First-principles data

r2SCAN run on hexagonal boron nitride, Al_{i} diffusion, 1+ charge state finished: E_mig within the (0 0 1) plane = 0.17 eV
r2SCAN run on corundum aluminium oxide, Sn_{i} diffusion, 4+ charge state (remark: 1 of the search's elastic bands or relaxations gave no result, which could hide a lower path; In r2SCAN a form with the displaced host atom further from the guest, or the host further rearranged, lies up to 0.4 eV below the lowest compact form) finished: energy barrier for three-dimensional migration = 3.87 eV
RPA+ on r2SCAN's orbitals run on orthorhombic disilicon dinitride oxide, Mg_{i} diffusion, 2+ charge state (remark: this method missed its lab check) finished: activation energy for migration along [0 0 1] = 0.72 eV
r2SCAN run on 4H-carborundum, Ga_{i} diffusion, 1+ charge state finished: E_mig within the (0 0 1) plane = 1.76 eV, upper bound for the barrier height of long-range 3-D migration = 2.56 eV
HSE06 run on bixbyite indium sesquioxide, Ar_{i} diffusion, neutral charge state (remark: r2SCAN's value in the smaller cell, where this and the later corrections are taken, differs from the larger cell's by 0.27 eV; this method missed its lab check) finished: migration barrier in all three dimensions = 2.48 eV
r2SCAN run on zinc-blende indium monophosphide, La_{i} diffusion, 3+ charge state finished: energy barrier for three-dimensional migration = 0.85 eV
r2SCAN on a learned potential's paths run on Cu (copper) (Fm-3m, no. 225), copper vacancy diffusion, path: the easiest finished: activation barrier for hopping = 0.80 eV
r2SCAN run on bulk 2H-molybdenum(IV) sulfide, W_{i} diffusion, neutral charge state, unpaired electrons: 2 (remark: r2SCAN's barrier changed by +0.12 eV from the smaller supercell to the larger, so it may not be converged in the cell's size; In r2SCAN a form with the displaced host atom further from the guest, or the host further rearranged, lies up to 0.1 eV below the lowest compact form) finished: E_mig within the (0 0 1) plane = 1.12 eV
r2SCAN on a learned potential's paths run on ε-dititanium nitride, nitrogen vacancy diffusion, path: the easiest finished: activation barrier for hopping = 3.19 eV
HSE06 run on GaN, Hf migration by the interstitial mechanism, wurtzite, charge +4 (remark: In r2SCAN a form with the displaced host atom further from the guest, or the host further rearranged, lies up to 0.2 eV below the lowest compact form; this method missed its lab check) finished: E_mig (within the (0 0 1) plane) = 1.70 eV
r2SCAN run on GaAs (F-43m), S migration by the vacancy mechanism, zinc-blende, on As's site, paired with a vacancy of As, charge -2 finished: energy barrier for three-dimensional migration = 3.12 eV
RPA+ on r2SCAN's orbitals run on monoclinic hafnium dioxide, zirconium–vacancy pair moving on the hafnium sublattice, 4- charge state (remark: this method missed its lab check) finished: activation energy for migration along [0 0 1] = 3.21 eV
r2SCAN on a learned potential's paths run on MgGe2O5 (P-1, no. 2), magnesium vacancy diffusion, ion charge: 2, path: the easiest finished: activation barrier for hopping = 2.56 eV
RPA+ on r2SCAN's orbitals run on rhombohedral lithium metatantalate, Ag_{i} diffusion, 1+ charge state (remark: this method missed its lab check) finished: migration barrier in all three dimensions = 2.05 eV
HSE06 run on La2O3 (P-3m1), Al migration by the vacancy mechanism, hexagonal, on La's site, paired with a vacancy of La, charge -3 (remark: The lowest form's or the saddle's largest moves, in the smaller cell and then in HSE06, add up to over 0.8 Å, so HSE06's value is less sure) finished: E_mig within the (0 0 1) plane = 1.51 eV, highest transition state energy for dopant hopping = 1.36 eV
HSE06 run on wurtzite zinc monoxide, Fe_{i} diffusion, 2+ charge state, unpaired electrons: 4 finished: E_mig within the (0 0 1) plane = 0.49 eV
RPA+ on r2SCAN's orbitals run on β-gallia, tin–vacancy pair moving on the gallium sublattice, 2- charge state (remark: r2SCAN's barrier changed by -0.33 eV from the smaller supercell to the larger, so it may not be converged in the cell's size; this method missed its lab check) finished: activation energy for migration along [0 1 0] = 2.85 eV
HSE06 run on tetragonal strontium titanium oxide, Ag_{i} diffusion, 2+ charge state, unpaired electrons: 1 (remark: this method missed its lab check) finished: migration barrier in all three dimensions = 2.10 eV
r2SCAN on a learned potential's paths run on Cr3Si-type V3Ni, vanadium vacancy diffusion, path: the easiest finished: activation barrier for hopping = 0.37 eV
r2SCAN run on β-trisilicon tetranitride, As_{i} diffusion, 1+ charge state (remark: this method missed its lab check) finished: activation energy for migration along [0 0 1] = 0.01 eV
r2SCAN run on monoclinic zirconium oxide, aluminum–vacancy pair moving on the zirconium sublattice, 5- charge state (remark: The guest and the vacancy have formal charges of one sign, so they may repel, and be kept together only by the definition; this method missed its lab check) finished: activation energy for migration along [0 0 1] = 1.85 eV
r2SCAN run on bixbyite scandium(III) oxide, Cl_{i} diffusion, 1+ charge state finished: energy barrier for three-dimensional migration = 1.79 eV
r2SCAN run on rhombohedral yttrium oxide fluoride, As_{i} diffusion, 1- charge state (remark: The lowest form's or the saddle's largest moves, in the smaller cell and then in HSE06, add up to over 0.8 Å, so HSE06's value is less sure) finished: energy barrier for three-dimensional migration = 1.00 eV
CCSD(T) embedded in RPA+ run on bulk 2H-tungsten(IV) sulfide, Cl_{i} diffusion, 1- charge state (remark: r2SCAN's barrier changed by -0.32 eV from the smaller supercell to the larger, so it may not be converged in the cell's size; r2SCAN's value in the smaller cell, where this and the later corrections are taken, differs from the larger cell's by 0.30 eV; The program warned of gap_may_close; this method missed its lab check) finished: E_mig (within the (0 0 1) plane) = 1.51 eV